Simulation summary

| formula | space group | theory | result |
|---|---|---|---|
| Cs4CeF7 | C2/m | r2SCAN+U | average Cs Bader charge 0.90 e; average Ce Bader charge 2.29 e; average F Bader charge -0.84 e |
| copper iron tin sulphide | I-42m | r2SCAN | average Cu Bader charge 0.55 e; average Fe Bader charge 1.05 e; average Sn Bader charge 1.48 e; average S Bader charge -0.91 e |
| TiPd12Al3 | P4/mmm | r2SCAN | average Ti Bader charge 1.60 e; average Pd Bader charge -0.56 e; average Al Bader charge 1.71 e |
| Sb3AsS6 | Pmc21 | r2SCAN+rVV10 | average Sb Bader charge 1.28 e; average As Bader charge 0.91 e; average S Bader charge -0.79 e |
| K2Y2NpSe6 | C2/m | r2SCAN+rVV10 | average K Bader charge 0.82 e; average Y Bader charge 1.97 e; average Np Bader charge 1.92 e; average Se Bader charge -1.25 e |
| C3H5LiO2 | P21/c | r2SCAN+rVV10 | average Li Bader charge 0.90 e; average H Bader charge 0.02 e; average C Bader charge 0.57 e; average O Bader charge -1.36 e |
| Ti2MnRh | P4/mmm | r2SCAN | average Ti Bader charge 1.31 e; average Mn Bader charge -1.14 e; average Rh Bader charge -1.48 e |
| FrSH | I4/m | r2SCAN+rVV10 | average Fr Bader charge 0.82 e; average H Bader charge -0.07 e; average S Bader charge -0.75 e |
| Ca6Bi3O | Cmc21 | r2SCAN+rVV10 | average Ca Bader charge 1.38 e; average Bi Bader charge -2.24 e; average O Bader charge -1.59 e |
| Co4AlS8 | F-43m | r2SCAN | average Co Bader charge 0.81 e; average Al Bader charge 2.32 e; average S Bader charge -0.69 e |
| Ba3IrO6 | C2/m | r2SCAN | average Ba Bader charge 1.57 e; average Ir Bader charge 2.29 e; average O Bader charge -1.17 e |
| WNi3Pt4 | I4/mmm | r2SCAN | average W Bader charge 1.36 e; average Ni Bader charge 0.28 e; average Pt Bader charge -0.55 e |
| Na2Hg(CO3)2 | R-3 | r2SCAN | average Na Bader charge 0.89 e; average Hg Bader charge 1.22 e; average C Bader charge 2.35 e; average O Bader charge -1.28 e |
| C12H12O3SeW | P-1 | r2SCAN+rVV10 | average W Bader charge 1.64 e; average H Bader charge 0.07 e; average C Bader charge 0.11 e; average O Bader charge -1.20 e; average Se Bader charge -0.25 e |
| RbCeP2S6 | P21/c | r2SCAN+rVV10 | average Rb Bader charge 0.84 e; average Ce Bader charge 1.94 e; average P Bader charge 1.39 e; average S Bader charge -0.93 e |
| V3GaAl | C2/m | r2SCAN | average V Bader charge 0.30 e; average Ga Bader charge -0.88 e; average Al Bader charge -0.02 e |